When the potassium molybdenum antimonide KMo₁₄Sb₄ [P4/mmm] is calculated with r²SCAN, the magnetic moment per atom is 0.00 μB/atom. We ran r2SCAN+rVV10 on Cd9Te7Se2 [Cmc21] and found that its density ρ is 5.74 g/cm³, its decomposition energy ΔEd (compound minus competing phases) is 7 meV per atom and its cohesive energy is 2.49 eV atom⁻¹. We ran r²SCAN on the lithium beryllium oxide Li₄BeO₃ [P1̄] and found that its rigidity modulus is 65 GPa and its E-modulus is 156 GPa. When the (100) anosovite-type tantalum(V) nitride surface is calculated with r²SCAN, the surface energy γ is 1.44 J/m^2. We ran r2SCAN+rVV10 on the (011̄1) Cd₈TeS₁₅ surface [R3] and found that its surface energy γ is 0.54 J/m^2. When CuSc₃GeS₇ [R3̄] is calculated with r²SCAN, the theoretical minimum direct band gap is 1.26 eV. We ran the study of a defect (r2SCAN, against HSE06's band edges) on a N_O center in Ag₂ZnSiO₄ [Pc] and found that its defect formation energy at mid-gap under the most favorable growth conditions is 4.62 eV. We ran r2SCAN+U on the actinium zinc oxide Ac₆Zn₄O₁₃ [Cm] and found that its ΔHf is -2.93 eV atom⁻¹. When LuHf2Pt3Sn2Bi [Imm2] is calculated with HSE06 with spin-orbit coupling, the difference between the direct and fundamental band gaps (HSE06+SOC) is 0.36 eV and the SOC-induced band gap narrowing (HSE06) is 0.12 eV. When a Hᵢ center in iridium zinc gallium silicide Ir₄Zn₂GaSi [R3̄m] is calculated with r²SCAN, the Eb of one added H atom is -1.20 eV, the volume change on inserting one H atom is 4.5 Å^3 and the change in the cell's net magnetic moment due to a single hydrogen interstitial is 0.00 Bohr magnetons. We ran HSE on the potassium lithium phosphide KLi₂P [Pmmn] and found that its ΔHf is -0.62 eV atom⁻¹. When Lu5Se6S2 [P4332] is calculated with r2SCAN+rVV10, the density ρ is 6.82 g/cm³, the decomposition energy ΔEd (compound minus competing phases) is 92 meV per atom, the cohesive energy is 5.47 eV atom⁻¹ and the DOS at EF is 0.41 per eV per atom.